Compound & Space group & System & Functional & Remark & Result \\
\hline
monoclinic intermetallic Hf3ZrIr4Sn4 & Pm, #6 & - & GGA-PBEsol & - & E_form -0.58 eV/atom \\
orthorhombic potassium sodium palladium sulfide (KNaPdS2) & Cmc2_1, #36 & - & HISS & - & electron band mass 0.72 m_e \\
orthorhombic BeSiN2 & Pna21 & Ag substituting for Be, 1 in 8 & GGA-PBEsol & - & computed maximum gap around the Fermi energy 4.039 eV; computed electronic gap between occupied and empty levels 0.138 eV \\
δ′-dititanium nitride & - & F on the N site (FN), 1 out of 10 & r2SCAN+SOC & doubtful: it includes the strain energy of another functional's geometry & substitution energy E_sub 1.08 eV \\
monoclinic Cu2InSeS2 & Cc, #9 & - & GGA-PBEsol & without LO-TO splitting & highest phonon wavenumber at q = 0 (without LO–TO splitting) 321 cm⁻¹ \\
orthorhombic intermetallic TiCu2 & Cmcm, #63 & (010)-oriented surface, 9.0 Å slab & HSEsol & doubtful: it includes the strain energy of another functional's geometry & specific surface energy 2.01 J/m² \\
In2Te & C2/m & (001) surface, 18.5 Å film & GGA-PBEsol & - & density of states N(E) averaged over approximately EF ± 0.2 eV 0.319 states/eV per atom \\
orthorhombic Ba3Pd3Ga2SiGe6 & Fmm2, #42 & - & r2SCAN meta-GGA & - & density of states N(E) averaged over approximately EF ± 0.4 eV 0.348 states/eV per atom; alloy formation enthalpy from the I4mm parent compounds BaPdSiGe2 and BaPdGaGe2 -4.372 meV per atom \\
tetragonal intermetallic Fe7Co5Pd2 & P4/mmm, #123 & Zn on the Fe site (ZnFe) (site 3 of 4), 14.3% Zn substitution & r2SCAN meta-GGA & - & density of states N(E) averaged over approximately EF ± 0.4 eV 0.461 states/eV per atom; degree of spin polarisation around EF -45.47 %; net μ_spin per cell 26.97 μB; maximum spin magnetic moment on a single atom 3.126 μB \\
cubic hafnium zinc nitride (Hf3Zn3N) & Fd-3m, #227 & La on the Hf site (LaHf), 1 out of 12 & GGA-PBEsol & - & density of states N(E) averaged over approximately EF ± 0.4 eV 0.580 states/eV per atom \\
NiAs-type aluminium phosphide & - & neutral interstitial P (P_i), 48-atom simulation cell & HSE06 hybrid DFT & - & density of states N(E) averaged over approximately EF ± 0.4 eV 0.102 states/eV per atom \\
Ge2TeS2 & Cc & Sn substituting for Ge (4-fold site), 1 in 12 & HISS+SOC & - & computed maximum gap around the Fermi energy 2.414 eV; computed electronic gap between occupied and empty levels 2.414 eV \\